| Compound | System | Method | Remark | Zr IAO charge (ground state) [e] |
|---|---|---|---|---|
| Hf0.5Zr0.5O2/SiO2 on Si(001) | Zr atom (bonded to 6 O at 1.97 to 2.21 Å; 4.9 Å into the amorphous Hf0.5Zr0.5O2 from the SiO2/Hf0.5Zr0.5O2 interface nearest the channel's upper face) in a stack | HSE06 | one small model of the interface | 1.60 |